Computed values

Task: estimate the DFT-PBEsol result for MoGdN3 [Cmcm].
Answer: Debye temperature derived from elastic moduli 430.0 K

Task: estimate the MS-B86bl result for InCu2 [C2/c].
Answer: N(E) within ~0.2 eV of EF 0.279 states/eV per atom